| crystal | case | functional | remark | result |
|---|---|---|---|---|
| diffusion of the Si self-interstitial along the coincidence interface of C54 TiSi2(001) with Ti-terminated TiN(111) | matched at 7:19 surface cells, rotated by 4.2°, TiN strained by -3.1% and -3.6%, with a the shortest axis and c the longest | DFT-PBEsol | the same calculation in r2SCAN missed its lab check; an idealized interface; not relaxed in its magnetic state; may depend on the cell's width; the interface was relaxed in a higher electronic state | migration energy barrier in the [110] direction 1.17 eV; in-plane diffusion barrier ⊥ [110] 1.17 eV; migration barrier along the easiest direction, referenced to bulk 1.07 eV; migration barrier in the easiest direction minus the bulk's, plus the segregation energy -1.31 eV |
| grain-boundary Cu in bcc Mo (Σ5 (001) twist) | substituting for Mo, 2.01 solute atoms per nm² | PBEsol + Landauer transport | the same calculation in r2SCAN missed its lab check on pure metals' clean boundaries; may not be converged | solute-induced increase in specific grain boundary resistance -0.040 fΩ m²; area-normalized resistance 1.03 fΩ m²; mean electron reflectivity 56.7 %; Landauer conductance per unit area 0.5519 ×10¹⁵ S/m² |
| amorphous In-Zn-O (In:Zn = 1:1) containing one interstitial O2 molecule | - | hybrid DFT (HSE06) | a learned potential made the glass; not checked against measurements, and a related check on crystals missed | site-to-site standard deviation of the 0/-2 thermodynamic transition level (sites beside voids) 0.19 eV; site-to-site standard deviation of the 0/-1 thermodynamic transition level (sites beside voids) 0.30 eV |
| amorphous ternary oxide containing indium and zinc in a mole ratio of 5 to 1 | O atom (bonded to 4 In; 3.09 Å from the defect) at interstitial H (charge -1; as a hydroxyl; nearest metals In at 2.7 Å, In at 2.7 Å, In at 2.9 Å, In at 3.3 Å and In at 3.3 Å) | LAK on r²SCAN geometries | such values missed their lab check; a learned potential made the glass; metals trap two of the electrons, and in HSE06 such forms are almost never as stable as charge +1; includes a lasting rearrangement of the glass | ¹⁷O quadrupole coupling constant (C_Q) 2.30 MHz |
| amorphous ternary oxide containing indium and zinc in a mole ratio of 2 to 1 | O atom (bonded to 2 In and 2 Zn; 3.45 Å from the defect) at an O vacancy holding one H (charge +1; as H on metal; the missing O was bonded to 2 In and 1 Zn; nearest metals Zn at 1.8 Å, In at 2.1 Å, In at 2.6 Å, In at 3.7 Å and Zn at 3.8 Å) | LAK on r²SCAN geometries | such values missed their lab check; a learned potential made the glass; includes a lasting rearrangement of the glass; the sign means little, as η is near 1 | ¹⁷O quadrupole coupling constant (C_Q) -2.43 MHz |
| Sc single atom on pristine 1T-phase HfS2 monolayer, free-standing | at the transition state for passing through | r²SCAN+rVV10 | the spin state depends on the k-mesh | m_Hirshfeld(Sc) 0.01 μ_B; net magnetic moment (spin) 1 μ_B |
| sinoite (Si2N2O) | Al(Si)–F(O), charge -1, spin 1/2, about C1 symmetry, nucleus: N with 3 Si at 1.71 to 1.78 Å, 1.78 Å from the atom with the most spin | hybrid DFT (HSE06) | this charge is never the stable one | atomic p spin population ρ_p (PAW sphere) 0.057 electrons |
| α-cristobalite SiO2(101) with a single-silanol density of 4.9 nm⁻² | band of the skeletal bend at CH bonded to two C and Hf (the 2nd highest in wavenumber of 3 such; one mode per cell) at the reacting site after the step O-H* + Hf(MeCp)2Me(OMe) → O-Hf(MeCp)Me(OMe)* + MeCpH, 1.6 nm² cell | DFT-PBEsol | such values missed their lab check in r2SCAN+rVV10; the product may have lower forms | ν̃_harm 610 cm-1 |
| 2-atom niobium cluster supported on bare β-Si3N4(0001) | lowest form found, unreacted with the surface | HSE06+D3(BJ)//r²SCAN+rVV10 | the same calculation in r2SCAN+rVV10 missed its lab check; an atom lies within the surface; rests on an intact structure that is metastable against reacting with the surface; the surface is metastable, as it has a lower form | island binding energy per atom with respect to well-separated adatoms (> 0 if bound) -0.12 eV; ΔE for detaching one adatom to infinite separation on the surface -0.24 eV |
| the aqueous cleavage of the Si-O bond of Si(GeH3)3-OH (a cluster model of SiGe) by HF with H3O⁺ | 3 further explicit waters, etchant at 1 mol/L, its parts already together, associative path | ωB97M-V/SMD//B3LYP-D4 | this method missed its lab check; rough, as its top isn't a saddle | gas-phase electronic energy component of the Gibbs free energy of activation at 25 °C -2.0 kJ/mol; continuum solvation component of the Gibbs free energy barrier at 25 °C -16.9 kJ/mol; ΔZPVE term in ΔG‡ (25 °C) 9.5 kJ/mol; thermal enthalpy contribution to the Gibbs free energy of activation at 25 °C 7.1 kJ/mol; entropic component of the activation free energy (−TΔS, 25 °C) 41.8 kJ/mol |
| monoclinic HfO2 | Al(Hf)–S(O), charge 0, spin 1/2, on the O site with 3 Hf at a mean 2.08 Å, about C1 symmetry, nucleus: Hf with 6 O at 2.04 to 2.24 Å and 1 S at 2.71 Å, 2.71 Å from the atom with the most spin | r²SCAN on HSE06 geometries | this charge is never the stable one; the isotropic part lacks core polarization | ¹⁷⁷Hf isotropic hyperfine parameter a_iso 37.5 MHz; ¹⁷⁷Hf dipolar HFC A_dip (A∥ = A_iso + 2A_dip) 7.55 MHz |
| ZrO2(-111) (monoclinic, clean surface) | surface Zr atom (bonded to 6 O, and to S of the adsorbate; 1.1 Å below the adsorbate-free surface's top heavy atom) beside intact adsorbed MeSH, coverage 0.75 per nm² | r²SCAN ΔSCF on r²SCAN+rVV10 geometries | its lab check passed, but had no case like this; at best metastable, as a reacted form is lower; less sure for a transition metal in a compound | ΔBE(Zr 3d5/2) vs. the substrate peak 0.08 eV; Zr 3d5/2 initial-state shift vs. the substrate line 0.11 eV; final-state component of the Zr 3d5/2 CLS (referenced to the substrate line) -0.03 eV |